Computed values

At the DFT-HSE06 level, a boron–nitrogen divacancy (Vac(B)–Vac(N)) in boron nitride [F-43m, No. 216] (charge +1, spin 1/2, about Cs symmetry, nucleus: B with 4 N at 1.50 to 1.60 Å, 3.04 Å from the atom with the most spin, mean of 2 alike) (remark: in a test radical the isotropic part was over 25% off the all-electron value) shows a smallest-magnitude principal value of the ¹¹B hyperfine tensor of -2.12 MHz, an intermediate-magnitude principal value of the ¹¹B hyperfine tensor of -3.76 MHz, a ¹¹B hyperfine tensor eigenvalue of largest magnitude of -4.44 MHz and a core-polarization correction to the ¹¹B Fermi-contact hyperfine coupling of 0.37 MHz.